DFT results

| compound | symmetry | system | method | remark | result |
|---|---|---|---|---|---|
| gaseous TaCl3I | - | name: trichloroiodotantalum | ωB97M-V//ωB97X-D3(BJ) | not checked against measurements; probably a little low, as the bonds to iodine come out too short | vertical electron affinity 1.82 eV; anion vertical detachment energy 2.42 eV |
| antipolar o-ZrO<sub>2</sub> (Pbca) with 3.12% Mg cation substitution compensated by 1.56% vacancies on the O sublattice | - | Zr<sub>31</sub>MgO<sub>63</sub> SQS supercell, one configuration, matched to the polar phase's (001) plane at -1% biaxial strain, own lowest-energy orientation | r2SCAN meta-GGA | not checked against measurements | theoretical band gap (counting any defect levels) 4.14 eV |
| polar orthorhombic ZrO<sub>2</sub> with both Sn substitution (6.25% of cation sites) and uncompensated O-site vacancies (1.56% of O sites) | - | fully relaxed, single Zr<sub>30</sub>Sn<sub>2</sub>O<sub>63</sub> SQS | r2SCAN+rVV10 | - | effective coordination number of Sn 5.8; mean bond length of Sn 2.197 Å; effective coordination number of Zr 6.6; mean bond length of Zr 2.143 Å; effective coordination number of O 3.4; mean bond length of O 2.143 Å |
| amorphous GaZnO_x (Ga/Zn = 1/5) | - | Zn atom (bonded to 4 O and 1 H; to 4 O without the defect; 2.23 Å from the defect) at interstitial H (charge -1; as H on metal; nearest metals Zn at 1.6 Å, Zn at 1.7 Å, Zn at 2.2 Å, Zn at 2.8 Å and Zn at 3.2 Å) | HSE06 on r2SCAN geometries | such values missed their lab check; a learned potential made the glass; usually not the lowest form at this charge; includes a lasting rearrangement of the glass | quadrupole coupling C_Q of ⁶⁷Zn -26.2 MHz |
| breakdown of CH<sub>2</sub>C(C)O already adsorbed on platinum (111) into CH<sub>2</sub>CO* and adsorbed C | - | - | optB88-vdW//rev-vdW-DF2 | the same calculation in rev-vdW-DF2 missed its lab check | activation barrier from the adsorbed reactant 0.73 eV |
| gaseous P(SiH3)2 | - | name: bis(silyl)phosphorus | ωB97M-V without VV10//ωB97X-D3(BJ) | - | dipole moment 0.40 D |
| CuAu-ordered Ga<sub>0.5</sub>Al<sub>0.5</sub>As | P-4m2, #115 | germanium incorporated on the gallium sublattice, atomically ordered alloy, each species in equilibrium with its pure elemental phase | HSE06 hybrid DFT | not converged with the cell's size; not checked against measurements | formation energy with Fermi level at valence band top (charge 0) 1.89 eV |
| amorphous GaZnO_x (Ga/Zn = 5/1) | - | O atom (neighbours Ga at 1.87 Å (which has 4 O), Ga at 1.88 Å (3 O), Zn at 2.08 Å (4 O), Zn at 2.23 Å (5 O); 3.48 Å from the defect) at an O vacancy holding one H (charge 0; as H on metal; the missing O was bonded to 3 Ga; nearest metals Ga at 1.7 Å, Ga at 2.2 Å, Ga at 2.4 Å, Ga at 3.1 Å and Zn at 3.5 Å) | r2SCAN meta-GGA | not checked against measurements; a learned potential made the glass; this form is never the stable one in HSE06 | isotropic ¹⁷O hyperfine coupling -100 MHz; principal ¹⁷O hyperfine value (smallest in size) -88.0 MHz; principal ¹⁷O hyperfine value (middle in size) -89.0 MHz; principal ¹⁷O hyperfine value (largest in size) -122 MHz |
| a-HfO<sub>2</sub> slab with 6.7 surface OH per nm² | - | reaction OH* + EtSH → SEt* + H2O (EtSH = ethanethiol), cell footprint 1.19 nm², gas pressure set to 10 Pa | transition-state theory on ωB97M-V//r2SCAN+rVV10 | not checked against measurements; one patch of a glass that a learned potential made | Arrhenius activation energy of desorption of the gaseous product (250 °C) 0.88 eV; log10 of the rate constant of desorption of the gaseous product in s⁻¹ (250 °C) 7.8 |
| HfF<sub>4</sub>(100) surface | - | reaction Hf* + F* + Hacnac(g) → Hf(acnac)* + HF(g) (acnac = 4-iminopent-2-en-2-olate) at a top Hf atom (originally bonded to 6 F), surface unit cell of 1.52 nm² | RPBE//r2SCAN+rVV10 | not checked against measurements | reaction energy of the ligand's uptake 0.03 eV |
| bare Ru(0001) | - | reaction HfCpCl3 → Hf(C5H5)Cl2* + Cl* (HfCpCl3 = trichloro(cyclopentadienyl)hafnium) at a full inhibitor layer of (dimethylamino)trimethylsilane (bound by SiMe3(NMe2) → SiC5H14N* + ½ H2; 1.9 per nm²), less one molecule per cell,, 1.57 nm² cell | r2SCAN+rVV10 | not checked against measurements | reaction energy (from the separated reactants to the adsorbed products) -2.87 eV |
| gaseous Al(iBu) | - | name: isobutylaluminium | PBE0-D3(BJ)//ωB97X-D3(BJ) | - | vertical ionization energy 7.20 eV; adiabatic ionization energy 7.02 eV |